Calculated properties

Crystal  Symmetry  System  Theory  Remark  Result
the gas-phase dissociation PCl2(SH)⁻ → PCl2 + SH⁻  -  -  ωB97M-V//ωB97X-D3(BJ)  not checked against measurements  ΔE of dissociation at 0 K 1.75 eV
amorphous In-Ga-Zn oxide (In:Ga:Zn = 1:3:2)  -  O atom (bonded to 2 Ga and 1 Zn at 1.82 to 2.08 Å), defect-free, quenched sample 1  DFT (r2SCAN)  such values missed their lab check; a learned potential made the glass  nuclear quadrupole coupling constant C_Q of ¹⁷O 4.62 MHz; η (EFG) 0.30
CHNC on Rh(111)  -  -  rev-vdW-DF2  -  q<sub>Bader</sub>(ads) -0.51 e; work function shift on adsorption at 1 adsorbate per 1.01 nm² -0.05 eV; ω<sub>max</sub> of the adsorbate (harmonic) 2980 cm-1
4H-SiC  P63mc  C on Si's site next to interstitial O, 4H polytype, charge 0, C1 symmetry, local vibrational mode: the 3rd highest of 6, mostly of atoms other than the defect's O and C, in a phonon gap  DFT (r2SCAN)  -  squared amplitude of the normalized mass-weighted eigenvector on a C atom 1.41 Å from the defect O 0.28; fractional contribution to the mode kinetic energy from one C neighbor 1.69 Å from the defect's C 0.17; fractional contribution to the mode kinetic energy from one C neighbor 1.70 Å from the defect's C 0.11; kinetic energy distribution (KED) fraction for one carbon atom in the vicinity of the defect 0.06; squared amplitude of the normalized mass-weighted eigenvector on a Si atom 1.96 Å from the defect O 0.03; fractional contribution to the mode kinetic energy from one C neighbor 1.64 Å from the defect's C 0.02